DFT results

Compound	System	Method	Remark	Result
α-quartz SiO2	Mg at the Si position, charge -1, spin 1/2, about C1 symmetry, nucleus: O with 1 Si at 1.57 Å and 1 Mg at 1.88 Å, 2.76 Å from the atom with the most spin	HSE06	HSE06, which gave the structure, may spread the hole too far	isotropic ¹⁷O hyperfine coupling a -22.4 MHz; axial ¹⁷O hyperfine coupling b (A∥ = a + 2b) -26.2 MHz; quadrupole coupling eQVzz/h of ¹⁷O 2.96 MHz; field-gradient asymmetry η 0.76; net spin on the atom (in its Voronoi cell) 0.162 electrons; net s spin on the atom (in its PAW sphere) 0.004 electrons
alpha-Al2O3	In at the Al position, charge +1, spin 1/2, about C1 symmetry, nucleus: O with 3 Al at 1.86 to 2.06 Å and 1 In at 2.37 Å, with the most spin	r²SCAN on HSE06 geometries	in a test radical the isotropic part was over 25% off the all-electron value	isotropic ¹⁷O hyperfine coupling a -62.6 MHz; axial ¹⁷O hyperfine coupling b (A∥ = a + 2b) -69.7 MHz